PET-OMat-S (machine-learned potential) predicts that Co$_{3}$Rh (P$\bar{6}$m2) has a formation energy of 0.04 eV atom⁻¹.

SevenNet-l3i5 (machine-learned potential) predicts that GaS$_{2}$Sc$_{4}$Se (P2/m) has a formation energy of -1.50 eV atom⁻¹.

vdW-DF-C09 predicts that As$_{2}$Cd$_{2}$GeP$_{2}$Sn (C2) has a formation energy of -0.04 eV atom⁻¹.

r2SCAN gives Ba2SrCu3In9 (Fmm2) a formation energy of -0.41 eV atom⁻¹.

optB88-vdW predicts that PbSe$_{3}$Sn$_{3}$Te (Amm2) (remark: doubtful: it includes the strain energy of another functional's geometry) has a formation energy of -0.50 eV atom⁻¹.

HSE06 gives ClF$_{3}$H$_{2}$Li$_{6}$ (Cm) a formation energy of -1.91 eV atom⁻¹.

HSE06 gives NbSbTaZr (I4/mmm) a formation energy of -0.33 eV atom⁻¹.

PBEsol predicts that BiHfMg$_{2}$O$_{6}$ (R3) has a formation energy of -2.50 eV atom⁻¹.